Computed values

| Formula | Space group | System | Functional | Remark | Electron affinity [eV] |
|---|---|---|---|---|---|
| monoclinic SnPbSTe | Cm, No. 8 | (010) slab, 4.4 Å film | PBE | - | 3.44 |
| In2Ga4Se3Te2S | - | nanosheet | WC | doubtful | 3.64 |